Compound  Symmetry  Functional  C44 [GPa]  Isotropic Poisson ratio (VRH)  Vickers hardness (empirical model) [GPa]  Isotropic aggregate V_P [km s⁻¹]  Isotropic aggregate V_S [km s⁻¹]  Debye temperature from elastic wave velocities [K]
Al4NAs2P  P3m1  DFT (PBEsol)  33.51  0.337  4.857  6.259  3.106  389.9